Computed values

formula & theory & remark & single-path hop rate of a step-attached adatom along the step foot at 25 °C [s⁻¹] & single-path hop rate of a step-attached adatom along the step foot at 100 °C [s⁻¹] & single-path hop rate of a step-attached adatom along the step foot at 250 °C [s⁻¹] & single-path hop rate of a step-attached adatom along the step foot at 400 °C [s⁻¹] \\
\hline
isolated Ta(ads) at step B (triangular microfacet) of Os(0001) & transition-state theory on PBEsol with r2SCAN+rVV10's prefactor & the same calculation in r2SCAN+rVV10 missed its lab check on barriers & 0.0012 & 1.4 & 4100 & 350000 \\
isolated Ag(ads) at step B (triangular microfacet) of Ir(111) & transition-state theory on r2SCAN+rVV10 & this method missed its lab check on barriers; the program warned about an electronic state & 180000 & 4.7e+06 & 1.8e+08 & 1.4e+09 \\